compound & symmetry & case & method & remark & substitution energy E_sub [eV] \\
\hline
orthorhombic Sc₂AlN₃ & Immm, #71 & Sn_{Sc} center, on 1 of 10 sublattice sites & PET-OMAD-S (machine-learned potential) & - & 4.98 \\
Laves phase CsBi₂ & - & Sb_{Bi} center, on 1 of 16 sublattice sites & PET-OMat-S (machine-learned potential) & - & 0.03 \\
rhombohedral ScAlO₃ & R3c, #161 & Ge_{Al} center, on 1 of 8 sublattice sites & LDA & doubtful: it includes the strain energy of another functional's geometry & 6.19 \\
trigonal TiSiC₂ & P3m1, #156 & Bi_{Ti} center (site 3 of 3), on 1 of 9 sublattice sites & r2SCAN & - & 4.63 \\
orthorhombic SrCuO₂ & - & K_{Sr} center, on 1 of 8 sublattice sites & SevenNet-0 (machine-learned potential) & - & 2.79 \\
rutile RuO₂ & - & N_{O} center, on 1 of 16 sublattice sites & MACE-MPA-0 (machine-learned potential) & - & 2.71 \\
orthorhombic GaAl₂N₃ & Cmc2₁, #36 & S_{N} center (next to 2 Al and 2 Ga), on 1 of 18 sublattice sites & PBEsol & - & 3.64 \\
tetragonal SrF₂ & I4/mmm, #139 & Pb_{Sr} center, -2.25% biaxial strain in the (001) plane, 1/8 doping & PET-OMat-S+D3(BJ) (machine-learned potential) & - & 4.80 \\
3R-WS₂ & - & As_{S} center (site 1 of 2), on 1 of 24 sublattice sites & r2SCAN+D3(BJ) & - & 2.12 \\
anatase-type ZrO₂ & - & Y_{Zr} center, on 1 of 10 sublattice sites & SevenNet-l3i5 (machine-learned potential) & - & 1.91 \\
rhombohedral GeSiCSn & R3m, #160 & Sb_{Ge} center (3-fold site), on 1 of 8 sublattice sites & PET-MAD-S 1.6 (machine-learned potential) & - & 0.93 \\
rhombohedral Ru₄GeSi₃ & R3, #146 & In_{Ge} center, on 1 of 4 sublattice sites & revTPSS & doubtful: it includes the strain energy of another functional's geometry & 1.76 \\
hexagonal LaYAuCuO₄ & P6̄m2, #187 & Mn_{Cu} center, on 1 of 6 sublattice sites & r2SCAN & - & -0.45 \\
w-BN & P6₃mc, #186 & Ge_{B} center, on 1 of 18 sublattice sites & LDA & doubtful: it includes the strain energy of another functional's geometry & 8.93 \\
InGaSSe & - & Zn substituting for In in a sheet, 1 in 9 & MACE-MPA-0 (machine-learned potential) & - & 0.23 \\
C15 ZrV₂ & Fd3̄m, #227 & Ru_{V} center, on 1 of 16 sublattice sites & optB88-vdW & doubtful: it includes the strain energy of another functional's geometry & -1.99 \\
hexagonal Cu₄SeTe₃ & P6̄m2, #187 & P_{Te} center (site 1 of 2), on 1 of 12 sublattice sites & PBE & doubtful: it includes the strain energy of another functional's geometry & 0.40 \\
HfSi2 & C2/c & Al substituting for Si (next to 4 Hf and 4 Si), 1 in 20 & PBEsol & - & 0.11 \\
rhombohedral ScIn₂AlO₆ & R3, #146 & Ga_{Al} center, on 1 of 4 sublattice sites & PBE & - & 2.89 \\
SiGe5C6 & P31m & P substituting for C (site 2 of 3), 1 in 18 & PBEsol & - & 1.99 \\
PbCdS2 & R-3m & Bi substituting for Pb, 1 in 7 & PET-MAD-S 1.6 (machine-learned potential) & - & 0.85 \\
Ta5NbN6 & Cm & Ru substituting for Ta (site 4 of 4), 1 in 10 & r2SCAN+rVV10 & - & 4.62 \\
Ta2NbSi6 & C222 & V substituting for Nb, 1 in 4 & PBE & - & 0.44 \\
NbN & P-3m1 & Cl substituting for N, 1 in 18 & PBEsol & - & 3.23 \\
cubic MgO & Fm3̄m, #225 & P_{O} center, on 1 of 16 sublattice sites & optB88-vdW & doubtful: it includes the strain energy of another functional's geometry & 9.88 \\
trigonal Hf₂Nb₃WN₆ & P3m1, #156 & vanadium dopant on a W site, on 1 of 4 sublattice sites & MACE-MPA-0 (machine-learned potential) & - & -1.76 \\
monoclinic Ge₃Si₃N₈ & Cc, #9 & In_{Ge} center (site 3 of 3), on 1 of 6 sublattice sites & MACE-MPA-0 (machine-learned potential) & - & 2.18 \\
Nb₂SC MAX phase & - & O_{C} center, on 1 of 8 sublattice sites & PBE & doubtful: it includes the strain energy of another functional's geometry & -0.55 \\
cubic PdSe₂ & Pa3̄, #205 & Au_{Pd} center, on 1 of 8 sublattice sites & PW91 & doubtful: it includes the strain energy of another functional's geometry & 1.00 \\
monoclinic Mo₆C₅ & C2/m, #12 & B_{C} center (site 2 of 3), on 1 of 15 sublattice sites & PET-OMAD-S (machine-learned potential) & - & -0.03 \\
trigonal Zn₃SSeTe & P3m1, #156 & Bi_{S} center (site 2 of 2), on 1 of 6 sublattice sites & SevenNet-0 (machine-learned potential) & - & 2.17 \\
Nb₂InC MAX phase & P6₃/mmc, #194 & B_{C} center, on 1 of 8 sublattice sites & LAK & doubtful: it includes the strain energy of another functional's geometry & -0.14 \\